Calculated properties

Compound & Space group & Case & Theory & Remark & Result \\
\hline
rhombohedral MgSiN$_2$ & R3m, no. 160 & (0001) biaxial strain, ε = +1.5% & rSCAN & - & electron effective mass m* 0.28 m₀ \\
hexagonal ordered Sn$_{0.5}$Ge$_{0.5}$ & P6$_3$mc, no. 186 & - & r2SCAN & - & atomic volume 28.8 Å^3/atom \\
trigonal IrPtCo$_2$Cu$_2$ & P3m1, no. 156 & - & AM05 & - & net magnetization 0.65 μ_B/atom \\
rhombohedral YAlO$_3$ & R$\bar{3}$c, no. 167 & (0001) in-plane biaxial strain of +1.5%, no out-of-plane cell relaxation & PBE0@PBE & - & calculated minimum direct band gap 7.640 eV \\
BiSb3Se2Te4 & - & sheet, +1.6% uniaxial strain in its plane, at right angles to a shortest lattice vector & PBEsol & - & strain energy 1.284 meV atom⁻¹; uniaxial stress (tension positive) 0.975 N/m \\
TaW3 & R-3m & - & EAM (force field) & doubtful: it relaxed to a cell whose proportions differ from the given one's by over 8% & atomic volume 17.6 Å^3/atom \\
TiBi2FeO6 & C2/m & - & SCAN & - & average DOS within approximately ±0.2 eV of the Fermi level 0.346 states/eV per atom; DOS spin polarization near E$_F$ -47.91 % \\
cubic TiNi$_2$Ag & Fm$\bar{3}$m, no. 225 & - & PBEsol & - & mass per unit volume 8.702 g/cm^3; mean NN distance 2.568 angstrom; unit-cell parameter a 5.930 angstrom; mean bond length between the Ag site and its 8 nearest neighbours 2.568 angstrom \\